orthorhombic Si₂N₂O (Cmc2₁, #36), substitutional Al on the Si site adjacent to substitutional Al on the Si site, charge 0, spin 1, about C1 symmetry, nucleus: Al with 1 O at 1.70 Å and 3 N at 1.81 to 1.87 Å, part of the defect, 1.87 Å from the atom with the most spin
functional: PBEsol on HSE06 geometries
remark: the isotropic part lacks core polarization
a_iso(²⁷Al): -9.34 MHz
axial part b of the aluminum-27 hyperfine interaction (A∥ = A_iso + 2b): -0.20 MHz

SiH(CH3)3 adsorbed on Mo(110) precovered with 10.7 F per nm², 1.12 nm² cell
functional: rev-vdW-DF2
remark: the layer rearranges into a higher form than its reference, and a lower one may exist; the layer has a lower arrangement that the search missed
nearest surface Mo distance from adsorbate H: 1.91 angstrom
length of the longest C-Si bond within the adsorbed species: 1.87 angstrom
adsorbate Si–H bond length: 1.60 angstrom

w-AlN, substitutional Zr on the Al site adjacent to substitutional Zr on the Al site, in its lowest form at each charge
functional: HSE06 hybrid DFT
remark: not checked against measurements
relaxation volume at charge +1, Fermi level at the top of the valence band: 18.2 Å^3
relaxation volume ΔV_rel of the +1 charge state, Fermi energy at the conduction band edge: 25.2 Å^3
biaxial strain coefficient of the formation energy ((001) plane, tensile strain positive) in charge state +1, Fermi energy at the valence-band maximum: -311 meV/%
minimum ∂E_form/∂ε over orientations, uniaxial tension along [100] with lateral relaxation, charge state +1, Fermi level at E_v: -124 meV/%
strain coefficient of the formation energy (tension positive) for uniaxial loading along [100] with free lateral relaxation, most positive over orientations, charge +1, Fermi level at E_V: -83 meV/%

gaseous Hf(NCO)4, name: tetrakis(isocyanato)hafnium
functional: binary-encounter-Bethe (BEB) theory on G0W0 levels//ωB97X-D3(BJ)
remark: not checked against measurements
rate coefficient for ionization by electron impact (Maxwell–Boltzmann distribution, k_BT_e = 2 eV): 2.4e-16 m³/s
rate coefficient for ionization by electron impact (Maxwell–Boltzmann distribution, k_BT_e = 3 eV): 2.5e-15 m³/s
rate coefficient for ionization by electron impact (Maxwell–Boltzmann distribution, k_BT_e = 5 eV): 2e-14 m³/s
rate coefficient for ionization by electron impact (Maxwell–Boltzmann distribution, k_BT_e = 10 eV): 1.2e-13 m³/s

TeO₂ in the amorphous state, reaction Te-O + NH3 → Te-NH2 + H-O of one molecule with one Te-O bond, at one 2.03 Å bond picked as typical, with the attacked Te bonded to 4 O, and the leaving O to 2 Te at an angle of 123° to the bond
functional: r2SCAN on r2SCAN+rVV10 geometries
remark: barely checked against measurements; a learned potential made the glass; other bonds change too; probably about 0.2 eV too low, to judge by coupled cluster on molecules; includes the molecule's move from another atom, where it may react more easily; the attacked bond doesn't fully break
energy barrier relative to the most stable pre-reaction complex at the bond: 2.40 eV

gaseous phosphorus pentafluoride (PF5), P atom (bonded to 5 F), isolated molecule
functional: all-electron r2SCAN ΔSCF on r2SCAN+rVV10 geometries
phosphorus 2p3/2 core-electron binding energy shift (ΔCEBE) from P bonded to 3 H in gaseous PH₃: 6.91 eV

a-InZnO (In:Zn = 2:1), In atom (bonded to 6 O; 3.76 Å from the defect) at an O vacancy holding one H (charge -1; as H on metal; the missing O was bonded to 3 In; nearest metals In at 1.7 Å, In at 1.9 Å, In at 2.2 Å, In at 3.3 Å and In at 3.7 Å)
functional: LAK on r2SCAN geometries
remark: such values missed their lab check, which had only other elements; a learned potential made the glass; it may ionize in a larger cell; metals trap two of the electrons, and in HSE06 such forms are almost never as stable as charge +1; the sign means little, as η is near 1
¹¹⁵In nuclear quadrupole coupling constant (C_Q): 177 MHz

alpha-Al₂O₃, substitutional Hf on the Al site adjacent to substitutional C on the Al site, charge +1, spin 1/2, about C3 symmetry, nucleus: Al with 6 O at 1.77 to 2.21 Å, 3.0 Å from the atom with the most spin, mean of 3 alike
functional: DD-PBE0 on HSE06 geometries
remark: this charge is never the stable one
atomic spin population (Voronoi partitioning): 0.003 electrons

a-InGaO (In:Ga = 3:1), In atom (neighbours O at 2.09, 2.09, 2.18, 2.26, 2.28 and 2.32 Å; nearest metal Ga at 3.03 Å; 2.67 Å from the defect) at an O vacancy (charge +2; the missing O was bonded to 2 In and 2 Ga; nearest metals Ga at 2.0 Å, Ga at 2.1 Å, In at 2.6 Å, In at 2.7 Å and In at 3.6 Å)
functional: HSE06 ΔSCF on r2SCAN geometries
remark: not checked against measurements; a learned potential made the glass; without the cell's charged background, about 0.2 eV higher per unit of positive charge
In 3d BE shift vs. mean In BE of the defect-free film: 0.15 eV

gas-phase abstraction reaction of O atoms with Ta(CH₃)₃Cl₂ to give Ta(CH₂)(CH₃)₂Cl₂ and OH
functional: transition-state theory with Eckart tunneling on PBE0-D3(BJ)//ωB97X-D3(BJ)
remark: not checked against measurements; in ωB97M-V at 300 °C it's limited by collisions, so only an upper bound; overstated, as the saddle lies below the reactants; the pair may be trapped as a complex
log₁₀ of the rate coefficient in cm³ molecule⁻¹ s⁻¹ at 100 °C in the high-pressure limit: -9.2
log₁₀ of the rate coefficient in cm³ molecule⁻¹ s⁻¹ at 200 °C in the high-pressure limit: -9.2
log₁₀ of the rate coefficient in cm³ molecule⁻¹ s⁻¹ at 300 °C in the high-pressure limit: -9.2
log₁₀ of the rate coefficient in cm³ molecule⁻¹ s⁻¹ at 400 °C in the high-pressure limit: -9.1

SiH(CH3)3 adsorbed on Ru(0001) precovered with 5.9 Cl per nm², 1.02 nm² cell
functional: rev-vdW-DF2
remark: this method missed its lab check on clean surfaces
energy of adsorption (negative = exothermic): -0.72 eV

polar Pca2₁ Hf₀.₅Zr₀.₅O₂ containing Lu on 6.25% of cation sites together with compensating O-site vacancies on 1.56% of O sites, (001) film at +2% biaxial strain, one quasi-random Hf15Zr15Lu2O63 cell, uniform polarization reversal with oxygen crossing the cation planes, through Pbcm
functional: r2SCAN+rVV10
average volume per cation in the transition-state structure: 33.58 Å^3
calculated energy gap (at the transition state): 3.49 eV

Mo_Al substitutional defect near the interface of amorphous Al₂O₃ on 1L MoS₂, 2.3 Å into the amorphous Al2O3 from interface 1, at a site bonded to 4 O
functional: TASK
remark: one site in one model; includes a wider rearrangement of the stack; not converged with the cell's size; the same calculation in HSE06 missed its lab check
defect level (+2/+1) above the valence band edge of monolayer MoS₂: 1.11 eV

Ta₃N₅ in the amorphous state, reaction Ta-N + H2 → Ta-H + H-N of one molecule with one Ta-N bond, at one 2.01 Å bond picked as typical, with the attacked Ta bonded to 6 N, and the leaving N to 4 Ta at angles of 87°, 94° and 152° to the bond
functional: PBE0-D3(BJ) on r2SCAN+rVV10 geometries
remark: barely checked against measurements; a learned potential made the glass; probably about 0.2 eV too low, to judge by coupled cluster on molecules; the search is unsure in glasses with a metal; the attacked bond doesn't fully break
saddle-point energy (isolated molecule + pristine glass taken as zero): 1.80 eV
energy barrier relative to the most stable pre-reaction complex at the bond: 1.58 eV

alpha-quartz SiO₂ (P3₂21, #154), substitutional P on the Si site adjacent to substitutional C on the O site, net spin 2 μB at charge +1 and 1 μB at charge 0
functional: DD-r2SCAN
remark: such barriers missed their lab check, and real ones can be far lower
non-radiative hole-capture barrier by Marcus theory, starting from charge state 0: 2.43 eV

clean (001) face of HfO₂ in the monoclinic phase, C atom (bonded to 2 O, and to O and Hf of the surface) of intact adsorbed CO2, coverage 0.95 per nm²
functional: HSE06 ΔSCF on r2SCAN+rVV10 geometries
remark: not checked against measurements; the surface is metastable, as it has a lower form; less sure, as electrons probably drifted into a level that the hole pulls down
carbon 1s core-electron binding energy shift (ΔCEBE) from C bonded to 2 O in gaseous CO₂: -1.73 eV

oxygen interstitial close to the amorphous Al₂O₃/amorphous In₃GaZn₂O₈ interface, 2.8 Å into the amorphous In3GaZn2O8 from interface 1, bonded to 1 In + 1 O + 1 Zn at charge +2, bonded to 1 Al + 2 In + 1 Zn at charge -2
functional: HSE06 hybrid DFT
remark: one site in one model; the glass itself may hold the carrier; not converged with the cell's size; this method missed its lab check; includes rebonding
ΔQ = (Σ m_i ΔR_i²)^½ between charge states +2 and +1: 12.3 amu^½ Å

As vacancy in the interfacial region between HfO₂ and the In-terminated InAs(001) substrate, 5.0 Å into the InAs from interface 1, the upper cation-terminated (001) face of InAs against HfO2, at a site bonded to 4 In
functional: HSE06 hybrid DFT
remark: one site in one model; this method missed its lab check
a_iso (115In, atom with the most spin, q = -2): 2774.6 MHz

a-InZnO (In:Zn = 1:1), Zn atom (bonded to 4 O; to 5 O without the defect; 3.81 Å from the defect) at interstitial H (charge +1; as a hydroxyl; nearest metals Zn at 2.2 Å, In at 2.6 Å, In at 2.7 Å, In at 2.7 Å and In at 2.9 Å)
functional: r2SCAN meta-GGA
remark: not checked against measurements; a learned potential made the glass; without the cell's charged background, about 0.2 eV higher per unit of positive charge; with the core hole its sign may differ
ΔE_B(Zn 1s, initial state) with respect to the pristine-film Zn average: 0.32 eV
initial-state Zn 1s core-level binding energy shift relative to the same atom in the defect-free structure: 0.17 eV

P-4m2 GaAlAs₂ doped with 1.4×10²¹ cm⁻³ Mg (12.5% of the Ga sites), ordered alloy, periodic array of neutral dopants, at the undoped r2SCAN lattice, no spin-orbit coupling
functional: HSE06 on r2SCAN geometries
remark: this method missed its lab check
rigid-band blue shift of the absorption edge of the undoped host at the same hole density: 0.389 eV
hole optical mass from rigid-band filling of the pure host to the same carrier concentration: 0.494 m_e
ħω_p (unscreened, undoped host in the RBA, equal hole density): 1.95 eV

amorphous In-Ga-Zn oxide (In:Ga:Zn = 2:1:3), O atom (neighbours In at 2.15 Å (which has 6 O), In at 2.15 Å (6 O), In at 2.18 Å (5 O), In at 2.19 Å (5 O); 2.98 Å from the defect) at an O vacancy holding one H (charge +1; as H on metal; the missing O was bonded to 2 In and 2 Zn; nearest metals Zn at 2.0 Å, In at 2.3 Å, In at 2.3 Å, Zn at 3.0 Å and Zn at 3.1 Å)
functional: r2SCAN meta-GGA
remark: not checked against measurements; a learned potential made the glass; without the cell's charged background, about 0.2 eV higher per unit of positive charge; with the core hole its sign may differ
ΔE_B(O 1s, initial state) with respect to the pristine-film O average: 0.62 eV
initial-state O 1s core-level binding energy shift relative to the same atom in the defect-free structure: 0.47 eV

gaseous As(tBu)Cl2, name: (tert-butyl)dichloroarsine
functional: binary-encounter-Bethe (BEB) theory on G0W0 levels//ωB97X-D3(BJ)
remark: not checked against measurements
rate coefficient for ionization by electron impact (Maxwell–Boltzmann distribution, k_BT_e = 2 eV): 4.9e-16 m³/s
rate coefficient for ionization by electron impact (Maxwell–Boltzmann distribution, k_BT_e = 3 eV): 4.3e-15 m³/s
rate coefficient for ionization by electron impact (Maxwell–Boltzmann distribution, k_BT_e = 5 eV): 3e-14 m³/s
rate coefficient for ionization by electron impact (Maxwell–Boltzmann distribution, k_BT_e = 10 eV): 1.6e-13 m³/s

a-InGaZnO (In:Ga:Zn = 3:1:2), O atom (bonded to 3 Ga; 2.55 Å from the defect) at an O vacancy with one H 2.0 Å away (charge -1; as H on metal; the missing O was bonded to 3 In; the metals nearest to the vacant site are In at 1.7 Å, In at 1.7 Å, In at 2.2 Å, Ga at 3.6 Å and Ga at 3.6 Å)
functional: r2SCAN meta-GGA
remark: not checked against measurements; a learned potential made the glass; metals trap two of the electrons, and in HSE06 such forms are almost never as stable as charge +1; without the cell's charged background, about 0.2 eV higher per unit of positive charge; with the core hole its sign may differ
ΔE_B(O 1s, initial state) with respect to the pristine-film O average: 0.35 eV
initial-state O 1s core-level binding energy shift relative to the same atom in the defect-free structure: -0.46 eV

bare Pt(111) surface, reaction CCTBA → CO* + C11H10Co2O5* (dissociative adsorption), 1.07 nm² cell
functional: transition-state theory on rev-vdW-DF2//r2SCAN+rVV10
remark: r2SCAN+rVV10 missed its lab check on barriers; its electronic state is in doubt
log₁₀ of the first-order rate constant for reaction from the adsorbed state, in s⁻¹, at 100 °C: 9.3
log₁₀ of the first-order rate constant for reaction from the adsorbed state, in s⁻¹, at 200 °C: 10.1
log₁₀ of the first-order rate constant for reaction from the adsorbed state, in s⁻¹, at 300 °C: 10.6
log₁₀ of the first-order rate constant for reaction from the adsorbed state, in s⁻¹, at 400 °C: 11.0